First-principles data

| compound | symmetry | system | method | result |
|---|---|---|---|---|
| BiI₄Tl | #65 | - | PBEsol | formation enthalpy -0.64 eV/atom |
| InN₆Sc₅ | #12 | +0.8% biaxial strain in the (001) plane | PBE | distance from N to its farthest first-shell neighbor 2.350 angstrom; (001) out-of-plane strain -0.524 % |
| Na3ScI6 | Fm-3m | - | PBE | volume per atom 42.5 Å3/atom |
| PbSi2 | P3m1 | - | PBEsol | c33 114.7 GPa; c44 29.52 GPa; ν (Hill average) 0.263; v_L (polycrystal) 4.218 km/s; polycrystalline transverse sound velocity 2.391 km/s; θ_D from elastic constants 267.2 K |